Simulation summary

With r²SCAN, we obtain for TiCuAl(010) surface [Amm2, #38] a specific surface energy of 1.95 J/m^2. With HSE06, we obtain for Ca2BiO2(AsO4) [Cmc21] a computed direct band gap of 4.59 eV, a computed band gap with SOC of 4.19 eV, a density ρ of 5.13 g/cm^3 and a formation energy ΔEcp relative to the most competing phases of -26 meV atom⁻¹. With r²SCAN, we obtain for CeZnGeO [P4/nmm, #129] a maximum local magnetic moment of 0.49 μ_B, a saturation magnetisation μ_0M_s of 0.00 T, an unsigned degree of spin polarisation at EF of 0.00 % and a magnetic energy difference ΔE = E_other − EFM (lowest-energy other order) of -13 meV per magnetic atom. Calculations on Y7Sc24NbO48 [R-3, #148] with HSE06 yield a computed energy gap of 1.63 eV.